Simulation summary

Q: What does r2SCAN+rVV10 give for SnP2O7 [R-3]?
A: The formation enthalpy is -2.27 eV atom⁻¹.

Q: What does G0W0@r2SCAN (with r2SCAN's spin-orbit coupling added) give for monoclinic PbK₂GeH₆ [Pm, #6]?
A: The calculated G0W0+SOC direct band gap is 3.97 eV and the calculated Eg,dir − Eg (G0W0+SOC) is 0.02 eV.